Calculated properties

Q: What does a dielectric-dependent hybrid + SOC give for the β-Ga1.75In0.25O3–β-Al0.25In0.5Ga1.25O3 heterointerface on β-Al0.5In0.5GaO3(010)?
A: The band offset CBM(β-Al0.25In0.5Ga1.25O3) − CBM(β-Ga1.75In0.25O3) is -0.0238 eV, the calculated Eg(β-Ga1.75In0.25O3) is 4.71 eV and the calculated Eg(β-Al0.25In0.5Ga1.25O3) is 4.56 eV.

Task: estimate the r²SCAN+rVV10 result for Au(111) on top of MoO3(100) (molybdite type).
Answer: equilibrium interface separation deq 2.65 Å

Task: estimate the r²SCAN+rVV10 with HSE06 band edges result for the Mo5Si3(110) [I4/mcm]/SrMg2Bi2(0001) [P-3m1] interface (remark: this method failed a lab check: a barrier's change between two metals on one substrate).
Answer: Schottky barrier height for electrons 0.543 eV

Task: estimate the r²SCAN+rVV10 result for MgMoO4(110) [C2/m] with a RuB2(110) [Pmmn] overlayer.
Answer: minimum interfacial distance 1.46 Å and interfacial dipole 1.14 eV